Computed values

MgIn2HfO6 (space group R3) | r2SCAN | effective mass of electrons: 0.34 mₑ